Calculated properties

Q: What does r²SCAN+rVV10 give for Ga2La4O in I4/mmm, tetragonal?
A: The bulk modulus K is 61 GPa.

Q: What does PBEsol give for AlPt9 in P-62m, hexagonal?
A: The bulk modulus K is 273 GPa.

Q: What does PBEsol give for Pt4V in I4/m, tetragonal?
A: The bulk modulus K is 283 GPa.

Task: estimate the r2SCAN result for CsBaCaH3S in P4/nmm.
Answer: bulk modulus K 16 GPa

Task: estimate the r2SCAN result for alpha-beryllium nitride.
Answer: bulk modulus K 227 GPa

Task: estimate the r2SCAN result for Al2BiYO6 in R3, rhombohedral.
Answer: bulk modulus K 164 GPa

Task: estimate the r²SCAN+rVV10 result for Sc4AsS4 in I4/m, tetragonal.
Answer: bulk modulus K 82 GPa

Q: What does r2SCAN give for InBe7Zn7CuS16 in R3m, rhombohedral?
A: The bulk modulus K is 83 GPa.

Task: estimate the r²SCAN+rVV10 result for Sr2GeSi in Amm2, orthorhombic.
Answer: bulk modulus K 46 GPa

Q: What does r²SCAN+U+rVV10 give for Cu2Si2O5 in P2/c, monoclinic?
A: The bulk modulus K is 42 GPa.

Task: estimate the r2SCAN result for Mg2Li2O3 in R-3m, rhombohedral.
Answer: bulk modulus K 129 GPa

Q: What does r2SCAN give for ThOTe in P4/nmm?
A: The bulk modulus K is 35 GPa.